Simulation summary

r2SCAN+rVV10 gives Pd replacing Ni in orthorhombic NiIrFeNb in Pmmm (1 in 8) (remark: doubtful: it includes the strain energy of another functional's geometry) a ΔE_sub of 0.05 eV.

HISS gives a (110) film of FeSi (about 14 Å thick) a vacuum work function of 4.80 eV.

TASK predicts that rhombohedral HfTeHI in R3m has a calculated largest eigenvalue gap in the neighborhood of the Fermi level of 2.112 eV and a calculated HOMO-LUMO gap of 2.112 eV.

r²SCAN predicts that a (111) film of SrTl3 (about 8 Å thick, with La for the outermost Sr) has a calculated band gap of 0.00 eV.

PBEsol predicts that trigonal Mg₅CaP₄ in P3̄m1 has an elastic modulus C13 of 31.60 GPa, an elastic modulus C33 of 100.9 GPa, an elastic modulus C44 of 38.74 GPa, a Voigt-Reuss-Hill Poisson ratio ν_VRH of 0.259, an aggregate compressional wave velocity VP of 6.815 km s⁻¹ and a polycrystalline transverse sound velocity of 3.889 km s⁻¹.

r2SCAN+rVV10 gives an orthorhombic Al₅Pd₂Ba(010) slab in Immm (11.0 Å film) a surface energy σ of 1.35 J m-2.

HSE06 gives a neutral Sr self-interstitial in hexagonal Zn₂Sr₂Sb₂O in P6₃/mmc (42-atom cell) a calculated largest eigenvalue gap in the neighborhood of the Fermi level of 1.000 eV and a largest local spin magnetic moment μ_spin of 0.000 μ_B.

PBEsol gives tetragonal Co₃Rh in P4/mmm a magnetization M of 1.38 μ_B/atom.